DFT results

| formula | case | functional | remark | overall barrier (largest rise from any state to a later one, desorption included) [eV] |
|---|---|---|---|---|
| uncovered (010) surface of beta-phase Ga2O3 | etch step *Ga + *OH + HCl(g) → *Ga-Cl + H2O(g) (HCl turning OH into H2O; once the site has reacted with 1 HCl), 1.37 nm² cell | r2SCAN+rVV10 | not checked against measurements; a barrierless path may exist; a higher saddle may lie on the way; includes a rearrangement after desorption; the surface is metastable, as it has a lower form | 1.44 |